[rev-vdW-DF2] decomposition of surface-bound MoOCl4 to surface-bound MoCl4 and O on Mo(110) with 5.3 coadsorbed H atoms per nm², periodic surface cell of 1.12 square nanometres (remark: the saddle has no imaginary mode on a rigid slab): Mo–O distance in the transition state, breaking bond = 2.60 Å, Bader charge on the adsorbate in the transition state (net) = -2.18 e, ZPE difference between transition state and initial state = 0.00 eV
[rev-vdW-DF2] the reaction MoOBr2* → MoBr2* + O* on Mo/N-terminated β-Mo2N(001): Mo–O distance in the transition state, breaking bond = 3.54 Å, rigid-slab imaginary frequency at the first-order saddle point, given as a positive number = 92 cm^-1, Bader charge on the adsorbate in the transition state (net) = -1.35 e, ZPE difference between transition state and initial state = -0.03 eV
[rev-vdW-DF2] the reaction MoOI4* → MoI4* + O* on Si-terminated tetragonal MoSi2(112) (remark: an earlier saddle may be higher): Mo–O distance in the transition state, breaking bond = 2.58 Å, rigid-slab imaginary frequency at the first-order saddle point, given as a positive number = 5 cm^-1, Bader charge on the adsorbate in the transition state (net) = -2.12 e, ZPE difference between transition state and initial state = -0.01 eV